First-principles data

adsorbed Al(C5H7O2)(CH3) on the mixed Al–Co-terminated (110) facet of CoAl, acac: acetylacetonate by optB88-vdW//rev-vdW-DF2 (remark: the same calculation in rev-vdW-DF2 missed its lab check; the program warned about an electronic state) => ΔE_form (ref. Al(s), CH4(g), H2O(g), H2(g)) 1.81 eV
otherwise hydrogen-terminated Si(110) surface, gain peak (mostly the antisymmetric stretch of H bonded to two Si) in the infrared difference spectrum (after less before, reacting groups only, field normal to the surface, 20 cm-1 line width) of the step SiH2CH3* → SiH* + CH4(g) (at two bonded surface atoms (Si-SiH2CH3 and Si-H)), simulation cell of 1.3 nm² by r²SCAN+rVV10 (remark: not checked against measurements; this method's intensities are noisy on Si and Ge, and weak ones by twofold or more; the product may have lower forms) => gain in integrated IR intensity per cell, taken as that of one line of matching height 57 km/mol
free pair of neutral fluorine and bromine atoms, lowest state found, E(AB) − E(A) − E(B) by scalar-relativistic LDA (remark: not checked against measurements) => interaction energy at a separation of 1.6 Å -3.640 eV
LiMgPdSn [F-43m], r2SCAN structure by LAK => average Fermi velocity 10.7 ×10⁵ m/s
polar orthorhombic (Pca21) HfO2 with Ca on 3.12% of the cation sites and compensating vacancies on 1.56% of the O sites, (001) film at +2% biaxial strain, one quasi-random Hf31CaO63 cell, lowest unconstrained path found for polarization reversal in 32 formula units by LDA (remark: not checked against measurements; the path passes a structure below both polar states; its saddle is one of uniform reversal) => transition-state energy for polarization switching, relative to the initial polar state 23.0 meV per formula unit
amorphous 1:2:1 indium-gallium-zinc oxide, Ga atom (bonded to 4 O at 1.82 to 1.87 Å), melt-quench model no. 1, without defects by LAK on r²SCAN geometries (remark: such values missed their lab check; a learned potential made the glass; the sign means little, as η is near 1) => quadrupole interaction constant C_Q of the ⁷¹Ga nucleus -13.4 MHz
the transition state of the gas-phase protolysis IrF6 + (CH3)3CNH2 → Ir((CH3)3CNH)F5 + HF, quartet path by ωB97X-D3(BJ) => length of the breaking Ir–F bond 2.56 Å, MBO(Ir–F) for the breaking bond 0.19, length of the breaking H–N bond 1.61 Å, MBO(H–N) for the breaking bond 0.11, interatomic distance R(Ir-N) of the incipient bond 2.63 Å, Ir–N Mayer bond order (forming bond) 0.19
non-crystalline HfO2 with 6.7 F atoms per square nanometre, ligand transfer F* + Zn(C2H5)2 → C2H5* + ZnF(C2H5), which hands C2H5 to a top Hf atom (originally bonded to 5 F and 1 O), cell area 1.19 nm² by transition-state theory on HSE06-D3(BJ)//r²SCAN+rVV10 (remark: r2SCAN+rVV10 missed its lab check on barriers; a higher saddle may lie on the way; one patch of a glass that a learned potential made; the barrier may be largely the molecule's release from another site; the products lie above the transition state; the surface is metastable, as it has a lower form) => log10 of the first-order rate constant in s⁻¹ for reaction of the adsorbed reactant at 150 °C -4.3, log10 of the first-order rate constant in s⁻¹ for reaction of the adsorbed reactant at 250 °C -1.3, log10 of the first-order rate constant in s⁻¹ for reaction of the adsorbed reactant at 350 °C 0.8